Ti_{Al}–Si_{Al} in w-aluminum nitride (charge state 0, total spin 1, approximate point group C1) was studied in DFT-HSE06, where its integrated spin density summed over all Al sites equals 0.15 electrons, its integrated spin density summed over all N sites equals 0.24 electrons, its integrated spin density summed over all Si sites equals 0.01 electrons and its integrated spin density summed over all Ti sites equals 1.60 electrons.